DFT results

When an O substitutional on N (site 1 of 3) in TiMg2SiN4 [No. 31] (sublattice concentration 1/16) is calculated with r2SCAN, the substitutional energy is -1.7 eV.
When a Ta substitutional on Pd in pyrite-type palladium pernitride (sublattice concentration 1/16) is calculated with r2SCAN (remark: doubtful), the substitutional energy is -0.5 eV.
We ran HSE06 on a Pb substitutional on In (5-fold site) in In3MgSr [No. 119] (sublattice concentration 1/15) and found that its substitutional energy is 0.3 eV.
When Bi substituting for Pb in PbTe3 [P4/nmm] (1 in 8) is calculated with PBEsol, the substitutional energy is 0.2 eV.
We ran HSE06 on a P substitutional on Se (next to 2 Cd and 2 Zn) in Zn5Cd3S5Se3 [No. 8] (sublattice concentration 1/6) and found that its substitutional energy is 2.4 eV.
We ran TM on an Au substitutional on Ga in NaCl-type gallium telluride (sublattice concentration 1/16) (remark: doubtful: it includes the strain energy of another functional's geometry) and found that its substitutional energy is 0.2 eV.
When an Al substitutional on In (site 5 of 5) in Ga3In5TeSe7 [No. 156] (sublattice concentration 1/15) is calculated with rVV10, the substitutional energy is -0.6 eV.
We ran r2SCAN on an In substitutional on Hg in ZnHgCdS3 [No. 4] (sublattice concentration 1/6) and found that its substitutional energy is -0.1 eV.
When a Tl substitutional on Hg in GaHg2AgTe4 [No. 121] (sublattice concentration 1/8) is calculated with r2SCAN+D4+SOC (remark: doubtful: it includes the strain energy of another functional's geometry), the substitutional energy is 0.6 eV.
When Al substituting for Sn in SnSe [I4/m] (1 in 12) is calculated with r2SCAN, the substitutional energy is -0.1 eV.
When Ag substituting for Pd in Pt5Pd2Zn [Pbam] (1 in 8) is calculated with vdW-DF3-opt1 (remark: doubtful: it includes the strain energy of another functional's geometry), the substitutional energy is 0.4 eV.
When a Pd substitutional on Pt in PtSrBa [No. 216] (sublattice concentration 1/8) is calculated with GAM (remark: doubtful: this method may have relaxed the cell to another structure than the given one), the substitutional energy is 0.4 eV.
We ran r2SCAN on S substituting for Se in MgAl2Se4 [P-42m] (1 in 16) and found that its substitutional energy is -0.4 eV.
When a Sn substitutional on Si in wurtzite-stannite CdCu2SiSe4 (sublattice concentration 1/4) is calculated with r2SCAN, the substitutional energy is 0.4 eV.
We ran HSE06 on a Sn substitutional on Al in Al2Au4ScCa [No. 166] (sublattice concentration 1/8) (remark: doubtful: it includes the strain energy of another functional's geometry) and found that its substitutional energy is 0.3 eV.
We ran HSE06 on a Ge substitutional on S in B3 beryllium sulfide (sublattice concentration 1/27) and found that its substitutional energy is 6.1 eV.